According to r²SCAN, antimony-121 Mössbauer spectra of AcAuSbH (space group P3m1, trigonal) has a δ(Sb) relative to InSb of 1.48 mm/s, an e²qQ for Sb of 6.31 mm/s, a V_zz(Sb) of -14.4 ×10²¹ V/m² and an EFG asymmetry (Sb) of 0.00. At the r²SCAN level, the 121Sb Mössbauer spectrum of Ti2Bi3Sb (space group Fmm2) shows a δ(Sb) relative to InSb of -0.62 mm/s, an e²qQ for Sb of 7.53 mm/s, a V_zz(Sb) of -17.2 ×10²¹ V/m² and an EFG asymmetry (Sb) of 0.70. At the r²SCAN level, antimony-121 Mössbauer spectra of HfNiSb (space group P-6m2, hexagonal) shows a δ(Sb) relative to InSb of 3.09 mm/s, an e²qQ for Sb of -0.12 mm/s, a V_zz(Sb) of 0.27 ×10²¹ V/m² and an EFG asymmetry (Sb) of 0.00. At the r²SCAN level, antimony-121 Mössbauer spectra of L21 Rh2MnSb shows a δ(Sb) relative to InSb of 3.20 mm/s and an e²qQ for Sb of 0.00 mm/s. According to r²SCAN, antimony-121 Mössbauer spectra of LaRhSb (space group Pnma, orthorhombic) has a δ(Sb) relative to InSb of 1.66 mm/s, an e²qQ for Sb of -2.81 mm/s, a V_zz(Sb) of 6.42 ×10²¹ V/m² and an EFG asymmetry (Sb) of 0.16. At the r²SCAN level, antimony-121 Mössbauer spectra of Co2IrSb6 (space group P-31m, trigonal) shows a δ(Sb) relative to InSb of -0.52 mm/s, an e²qQ for Sb of -11.60 mm/s, a V_zz(Sb) of 26.5 ×10²¹ V/m² and an EFG asymmetry (Sb) of 0.25. According to r²SCAN+rVV10, antimony-121 Mössbauer spectra of CsHgSbTe3 (space group Cmc2_1, orthorhombic) has a δ(Sb) relative to InSb of -6.46 mm/s, an e²qQ for Sb of 1.03 mm/s, a V_zz(Sb) of -2.35 ×10²¹ V/m² and an EFG asymmetry (Sb) of 0.34. At the r²SCAN level, the 121Sb Mössbauer spectrum of Ba2Ag4Sn3Sb (space group P-4m2) shows a δ(Sb) relative to InSb of -1.14 mm/s, an e²qQ for Sb of 8.15 mm/s, a V_zz(Sb) of -18.6 ×10²¹ V/m² and an EFG asymmetry (Sb) of 0.00. At the r²SCAN level, antimony-121 Mössbauer spectra of Sc4AuCSb (space group Cmcm, orthorhombic) shows a δ(Sb) relative to InSb of 1.67 mm/s, an e²qQ for Sb of 3.45 mm/s, a V_zz(Sb) of -7.88 ×10²¹ V/m² and an EFG asymmetry (Sb) of 0.02. According to r²SCAN, antimony-121 Mössbauer spectra of CaSbS3 (space group Pnma, orthorhombic) has a δ(Sb) relative to InSb of -4.03 mm/s, an e²qQ for Sb of 2.60 mm/s, a V_zz(Sb) of -5.94 ×10²¹ V/m² and an EFG asymmetry (Sb) of 0.03. At the r²SCAN level, the 121Sb Mössbauer spectrum of Au8InSb2 (space group P-1) shows a δ(Sb) relative to InSb of -2.37 mm/s, an e²qQ for Sb of 2.96 mm/s, a V_zz(Sb) of -6.76 ×10²¹ V/m² and an EFG asymmetry (Sb) of 0.29. According to r²SCAN+rVV10, antimony-121 Mössbauer spectra of TiSbS3 (space group Pnma, orthorhombic) has a δ(Sb) relative to InSb of -5.37 mm/s, an e²qQ for Sb of 9.82 mm/s, a V_zz(Sb) of -22.4 ×10²¹ V/m² and an EFG asymmetry (Sb) of 0.25.